DFT results

When a ScS(100) (Fm-3m)/BaSiO<sub>3</sub>(001) (P2<sub>1</sub>2<sub>1</sub>2<sub>1</sub>) junction is calculated with r2SCAN+rVV10, the minimum distance across the interface d<sub>min</sub> is 2.11 Å and the interface dipole potential step ΔV is 1.87 eV.
When an Al(100) (Fm-3m)/TiC(100) (Fm-3m) junction is calculated with r2SCAN+rVV10, the work of separation per unit area is 2.28 J/m^2, the minimum distance across the interface d<sub>min</sub> is 2.01 Å and the contact potential is -0.399 eV.
We ran r2SCAN+rVV10 with HSE06 band edges on Fm-3m RbBr(100) on Fd-3m Ge(111) and found that its barrier height for holes going from RbBr to Ge is -3.03 eV and its barrier height for electrons going from Ge to RbBr is 1.66 eV.
When P6/mmm SrAg5(0001) on R-3 MgPSe3(0001) is calculated with r2SCAN+rVV10 with HSE06 band edges (remark: this method failed a lab check: a barrier's change between two metals on one substrate), the Φ<sub>Bn</sub> is 0.819 eV and the Φ<sub>Bp</sub> is 2.18 eV.
We ran HSE06 with r2SCAN's spin-orbit shift on a WSi<sub>2</sub>N<sub>4</sub>/SiH heterobilayer and found that its theoretical band gap of SiH is 2.91 eV and its theoretical band gap of WSi<sub>2</sub>N<sub>4</sub> is 2.73 eV.
When an In2Se3-tet/GaGeTe heterobilayer is calculated with HSE06 with r2SCAN's spin-orbit shift, the theoretical band gap of GaGeTe is 1.58 eV and the theoretical band gap of In<sub>2</sub>Se<sub>3</sub>-tet is 1.50 eV.
When a Ti<sub>5</sub>Ge<sub>3</sub>/Ge(100) stack is calculated with r2SCAN with HSE06 band edges, the Φ<sub>Bn</sub> is 0.573 eV and the Φ<sub>Bp</sub> is 0.0798 eV.
We ran r2SCAN+rVV10 with HSE06 band edges on a film of CaMg<sub>2</sub>Bi<sub>2</sub>(0001) (P-3m1) on BaWO<sub>4</sub>(001) (I4<sub>1</sub>/a) and found that its barrier height for holes going from CaMg<sub>2</sub>Bi<sub>2</sub> to BaWO<sub>4</sub> is 5.63 eV and its barrier height for electrons going from BaWO<sub>4</sub> to CaMg<sub>2</sub>Bi<sub>2</sub> is -0.0177 eV.
When orthorhombic LaScO3 (Pnma) is calculated with r2SCAN meta-GGA, the bulk elastic modulus is 167 GPa.
We ran r2SCAN+rVV10 with HSE06 band edges on P-6m2 NbN(10-12) on Pm-3m BaZrO3(100), fit 2 (remark: this method failed a lab check: a barrier's change between two metals on one substrate) and found that its Φ<sub>Bn</sub> is 1.32 eV and its Φ<sub>Bp</sub> is 3.36 eV.
When a PdHg(110) (P4/mmm)/Ti(10-11) (P6<sub>3</sub>/mmc) junction, lattice match 4 is calculated with r2SCAN+rVV10, the work of separation per unit area is 3.62 J/m^2, the minimum distance across the interface d<sub>min</sub> is 2.59 Å and the contact potential is 0.557 eV.
We ran r2SCAN+rVV10 on a Ta(111) (Im-3m)/HfO<sub>2</sub>(111) (Fm-3m) junction (remark: this method failed a lab check: work of separation) and found that its work of separation per unit area is 2.06 J/m^2.